Calculated properties

| crystal | symmetry | case | functional | remark | result | measured |
|---|---|---|---|---|---|---|
| cubic strontium difluoride | - | (111) slab, 6.7 Å film | PBE+D4 | - | calculated lowest direct bandgap 6.434 eV | - |
| MgO | F-43m | (110) surface, 9.8 Å film | r2SCAN+D4 | doubtful: it includes the strain energy of another functional's geometry | E_surf 1.55 J m-2 | MgO (Fm-3m): mean surface energy = 1 J/m² (298 K, in vacuum or inert gas) |
| Bi2InSbTe4Se2 | Cm | - | PET-OMat-S+D3(BJ) (machine-learned potential) | - | compression modulus 36 GPa | - |
| CrSi2-type tantalum digermanide | - | - | PBE | - | density of electronic states g(E) within roughly 0.2 eV on either side of the Fermi level 0.371 states/eV per atom | - |
| columbium carbide | I4/mmm | N substitutional on C (N(C)), under +1.6% of biaxial strain in the (001) plane, 1 in 16 | LAK | doubtful: it includes the strain energy of another functional's geometry | ΔE_sub -1.16 eV | - |
| NaAgLi2S2 | P-4m2 | - | PBE+D3 | - | mixing energy relative to NaLiS and AgLiS in the F-43m structure 12.23 meV per atom | - |
| half-Heusler MnCoSb | F-43m | (110) slab, 6.2 Å film | PBE | - | density of electronic states g(E) within roughly 0.2 eV on either side of the Fermi level 0.892 states/eV per atom; degree of spin polarisation around EF 1.37 %; highest spin moment of any atom 3.499 μ_B | - |
| PbGe | F-43m | (110) slab, 11.4 Å film | MACE-MPA-0 (machine-learned potential) | - | E_surf 0.41 J m-2 | - |
| MgW | Cmmm | neutral W vacancy defect (Vac(W)), under -1.5% of biaxial strain in the (001) plane, 36-atom cell, Mg-rich | PBEsol | - | formation energy E_f 2.82 eV | - |
| indium metal | - | film with its surfaces parallel to the (0001) planes, about 14 Å thick, with Sn for the outermost In | PBE | - | workfunction 4.08 eV | - |
| Mg4GeSiO8 | I-4 | neutral Mg vacancy, 28-atom cell | vdW-DF-C09 | - | net spin magnetization integrated over the cell 2 μ_B; highest spin moment of any atom 0.340 μ_B | - |
| alpha-trizinc diphosphide | - | neutral Li in an interstitial position (Li(i)), 40-atom cell, P-rich | r2SCAN | doubtful: it includes the strain energy of another functional's geometry | formation energy E_f -0.36 eV | - |
| Sr2OS | R-3m | (11-20) surface, 3.9 Å film | PBE | - | EA 1.07 eV | - |
| ordered Ga0.5Al0.5Sb | Cm | (010) slab, 11.2 Å film | r2SCAN | doubtful: it includes the strain energy of another functional's geometry | E_surf 0.37 J m-2 | - |
| Al2Cu | P-3m1 | Fe substituting for Cu, 1 in 9 | PBEsol | - | density of electronic states g(E) within roughly 0.4 eV on either side of the Fermi level 0.339 states/eV per atom; degree of spin polarisation around EF -18.81 %; net spin magnetization integrated over the cell 1.428 μ_B; highest spin moment of any atom 1.506 μ_B | - |
| Al3PAsSb | Cm | (010) slab, 4.1 Å film | LDA | doubtful: it includes the strain energy of another functional's geometry | E_surf 0.71 J m-2 | - |
| Ge4SSeTe2 | Pm | 2D sheet, 2 layers | LDA | doubtful | E_vac − E_VBM 4.59 eV | - |
| InGe2NbO8 | I-4m2 | - | mBJ | - | conduction-band effective mass 2.44 m₀ | - |
| GeGa2Sb2Te7 | P3m1 | - | rVV10 | - | density of electronic states g(E) within roughly 0.4 eV on either side of the Fermi level 0.439 states/eV per atom | - |
| TaMo5 | Cmmm | (010) slab, 13.5 Å film | PW91 | - | workfunction 4.21 eV | - |
| ordered TiSi0.5Ge0.5 | C2/m | (100) slab, 6.5 Å film | PBEsol | - | E_surf 1.21 J m-2 | - |
| chalcopyrite cadmium tin diphosphide | I-42d | - | HSE06 | - | calculated energy band gap 1.08 eV | band gap = 1.16 eV (300 K, reflectance spectra) |
| Cu2InAlO4 | P-3m1 | - | PBEsol | - | ΔHf -1.55 eV/atom | - |
| NbWS4 | P-6m2 | P substituting for S (next to 3 Nb), 1 in 16 | PBE+D3(BJ) | - | ΔE_sub 2.16 eV | - |